We ran HSE06 hybrid DFT on the lanthanum–tantalum complex (La_Zr–Ta_Zr) in monoclinic zirconia [P2_1/c, monoclinic] (charge -1, spin 1/2, about C1 symmetry, nucleus: Zr with 7 O at 2.05 to 2.27 Å, 3.41 Å from the atom with the most spin) (remark: hardly checked against measurements for such a metal; the isotropic part is numerically unsure by about 3 MHz; the isotropic part lacks core polarization) and found that its zirconium-91 principal hyperfine coupling (smallest in magnitude) is -11.5 MHz, its intermediate-magnitude principal value of the ⁹¹Zr hyperfine tensor is -12.9 MHz and its ⁹¹Zr hyperfine interaction tensor eigenvalue of greatest magnitude is -13.6 MHz.